Compound; Space group; Case; Method; Remark; Result
4H-SiC; P63mc; interstitial Fe, net spin 3 μB at charge +1 and 2 μB at charge 0, in a metastable form at charge 0; r2SCAN; such energies were too low in their lab check; "vertical emission energy for radiative capture of an electron by the defect in charge state +1 0.79 eV; E_opt (vertical), electron photoionization to the conduction band from charge 0 1.65 eV; vertical emission energy for radiative hole capture at charge state 0 0.96 eV; vertical valence-band-to-defect transition energy, initial charge +1 1.81 eV"
monoclinic hafnium oxide; P2₁/c; substitutional fluorine impurity at the oxygen site paired with an oxygen vacancy, O sites with 3 Hf ligands, mean bond length 2.08 Å, and 3 Hf ligands, mean bond length 2.08 Å, net spin moment 0 μB when the charge is +3 and 1 μB when it is +2; DD-r2SCAN; "the pair isn't bound at some charges; such values missed their lab check"; "vertical emission energy for radiative capture of an electron by the defect in charge state +3 1.33 eV; E_opt (vertical), electron photoionization to the conduction band from charge +2 4.02 eV"
β-silicon nitride; -; substitutional silver impurity at the silicon site, spin magnetic moments of 1 and 0 μB in charge states -2 and -3, respectively; HISS; such values missed their lab check; "vertical emission energy for radiative capture of an electron by the defect in charge state -2 2.29 eV; E_opt (vertical), electron photoionization to the conduction band from charge -3 3.69 eV; vertical emission energy for radiative hole capture at charge state -3 2.94 eV; vertical valence-band-to-defect transition energy, initial charge -2 4.33 eV"
hexagonal gallium nitride; -; substitutional zinc impurity at the gallium site, spin magnetic moments of 1 and 0 μB in charge states 0 and -1, respectively; HSE06; such energies were too low in their lab check; "vertical emission energy for radiative capture of an electron by the defect in charge state 0 2.42 eV; vertical valence-band-to-defect transition energy, initial charge 0 0.79 eV"
diamond cubic Si; Fd-3m; interstitial H next to interstitial O, net spin 0 μB at charge +1 and 1 μB at charge 0; r2SCAN; "one charge is never the lowest (negative U); such energies were too low in their lab check"; "vertical emission energy for radiative capture of an electron by the defect in charge state +1 0.10 eV; E_opt (vertical), electron photoionization to the conduction band from charge 0 0.19 eV; vertical emission energy for radiative hole capture at charge state 0 0.58 eV; vertical valence-band-to-defect transition energy, initial charge +1 0.67 eV"
monoclinic zirconia; -; substitutional ruthenium impurity at the zirconium site, spin magnetic moments of 1 and 0 μB in charge states -1 and -2, respectively; r2SCAN; such energies were too low in their lab check; "vertical emission energy for radiative capture of an electron by the defect in charge state -1 0.07 eV; E_opt (vertical), electron photoionization to the conduction band from charge -2 1.73 eV"
monoclinic IGZO; P2/m; substitutional selenium impurity at the oxygen site, with an ordered cation distribution, O site with local environment 2 Ga + 2 Zn, mean neighbour distance 2.03 Å, net spin moment 1 μB when the charge is +3 and 0 μB when it is +2, in a metastable geometry when it is +3; HSE06; "one charge is never the lowest (negative U); one charge would lose its carrier to a band; such energies were too low in their lab check"; "vertical emission energy for radiative capture of an electron by the defect in charge state +3 1.84 eV; vertical valence-band-to-defect transition energy, initial charge +3 1.18 eV"
diamond-cubic germanium; Fd3̄m; gallium substitutional paired with the vacancy, spin magnetic moments of 0 and 1 μB in charge states -1 and -2, respectively; HSE06; "the spin is unsure; depends on the cell's size; such energies were too low in their lab check"; "vertical emission energy for radiative capture of an electron by the defect in charge state -1 0.37 eV; E_opt (vertical), electron photoionization to the conduction band from charge -2 0.45 eV; vertical emission energy for radiative hole capture at charge state -2 0.34 eV; vertical valence-band-to-defect transition energy, initial charge -1 0.42 eV"
β-gallium oxide; C2/m; substitutional magnesium impurity at the gallium site, Ga sublattice position coordinated by 6 O atoms, mean separation 2.00 Å, total spin magnetization 2 μB (charge state +1), 1 μB (charge state 0), metastable state of the 0 defect; HISS; such values missed their lab check; vertical emission energy for radiative capture of an electron by the defect in charge state +1 3.09 eV
w-aluminum nitride; -; substitutional yttrium impurity at the aluminum site paired with an aluminum vacancy, total magnetic moment 2 μB for q = +1 and 3 μB for q = 0, metastable configuration at q = 0; HSE06; "the same atoms are lower as another defect; a lower electronic state was found; such energies were too low in their lab check"; "vertical emission energy for radiative capture of an electron by the defect in charge state +1 1.10 eV; E_opt (vertical), electron photoionization to the conduction band from charge 0 3.48 eV; vertical emission energy for radiative hole capture at charge state 0 2.11 eV; vertical valence-band-to-defect transition energy, initial charge +1 4.49 eV"
low quartz (silica); -; substitutional hafnium impurity at the silicon site paired with an oxygen vacancy, total magnetic moment 0 μB for q = +2 and 1 μB for q = +1, metastable configuration at q = +1; HSE06; "it has rearranged away from the named sites; one charge is never the lowest (negative U); an unsure charge correction; such energies were too low in their lab check"; "vertical emission energy for radiative capture of an electron by the defect in charge state +2 1.05 eV; E_opt (vertical), electron photoionization to the conduction band from charge +1 4.59 eV; vertical emission energy for radiative hole capture at charge state +1 3.24 eV; vertical valence-band-to-defect transition energy, initial charge +2 6.77 eV"
HfSiO4; I41/amd; vacancy of Si, net spin 1 μB at charge -1 and 2 μB at charge -2, in a metastable form at charge -2; DD-r2SCAN; "one charge is never the lowest (negative U); such values missed their lab check"; "vertical emission energy for radiative capture of an electron by the defect in charge state -1 0.68 eV; E_opt (vertical), electron photoionization to the conduction band from charge -2 2.97 eV; vertical emission energy for radiative hole capture at charge state -2 5.61 eV; vertical valence-band-to-defect transition energy, initial charge -1 7.91 eV"
α-alumina; -; rhodium in an interstitial position, total magnetic moment 0 μB for q = +3 and 1 μB for q = +2, metastable configuration at q = +2; HSE06; such energies were too low in their lab check; "vertical emission energy for radiative capture of an electron by the defect in charge state +3 2.80 eV; E_opt (vertical), electron photoionization to the conduction band from charge +2 6.00 eV; vertical emission energy for radiative hole capture at charge state +2 2.12 eV; vertical valence-band-to-defect transition energy, initial charge +3 5.31 eV"
periclase (magnesium oxide); -; substitutional sulfur impurity at the oxygen site, spin magnetic moments of 0 and 1 μB in charge states +2 and +1, respectively; HISS; "a lower electronic state was found; such values missed their lab check"; "vertical emission energy for radiative capture of an electron by the defect in charge state +2 2.88 eV; vertical valence-band-to-defect transition energy, initial charge +2 4.93 eV"
zinc-blende SiGe; F-43m; Hg on Si's site, an ordered alloy, net spin 3 μB at charge +1 and 2 μB at charge 0; DD-r2SCAN; "the spin is unsure; such values missed their lab check"; "vertical emission energy for radiative capture of an electron by the defect in charge state +1 0.97 eV; vertical valence-band-to-defect transition energy, initial charge +1 0.13 eV"
bixbyite In2O3; Ia-3; vacancy of In, on the In site with 6 O neighbours at a mean 2.18 Å, net spin 1 μB at charge -2 and 0 μB at charge -3, in a metastable form at charge -2; r2SCAN; "one charge is never the lowest (negative U); the host also self-traps holes; such energies were too low in their lab check"; "vertical emission energy for radiative hole capture at charge state -3 0.77 eV; vertical valence-band-to-defect transition energy, initial charge -2 1.53 eV"